BInP<sub>2</sub> in P-4m2, #115 by PET-MAD-S 1.6 (machine-learned potential) → elastic Debye temperature θ<sub>D</sub> 462.3 K
L21 Co<sub>2</sub>MnTi by PW91 (remark: doubtful: it includes the strain energy of another functional's geometry) → formation energy per atom -0.29 eV atom⁻¹
CoPtNi<sub>2</sub> in P2/m, #10 by DFT (PBEsol) → magnetic moment 0.84 μ_B/atom
SnSSe, atomically thin sheet by HSE03 (remark: doubtful) → VBM depth below vacuum 6.40 eV
InTe, atomically thin sheet by DFT (LDA) → computed band gap 1.51 eV
MoS<sub>2</sub>, atomically thin sheet, bilayer, 180° twist, S on top of S by MS2 → computed band gap 1.61 eV
Zr<sub>2</sub>MoWN<sub>4</sub> in P-6m2, #187, SL with (m, n) = (3, 3) by DFT (PBE) → volume per atom 12.9 A^3/atom
HfSTe, sheet by DFT (LDA) (remark: doubtful: it includes the strain energy of another functional's geometry) → formation energy per atom -1.04 eV atom⁻¹
Ba<sub>2</sub>TeSe in P4/mmm, #123, SL with (m, n) = (3, 3) by DFT (PBE) (remark: doubtful) → electron effective mass 0.32 m_e
ZrPtGe in F-43m, #216 by HSE03 → computed band gap 1.46 eV
Co2Pd2BiSbAs2 in Pmm2, 1 + 1 superlattice by PET-OMat-S (machine-learned potential) → volume per atom 18.0 A^3/atom
KTlOSe in Pmm2 by PBE+D3(BJ) → volume per atom 27.5 A^3/atom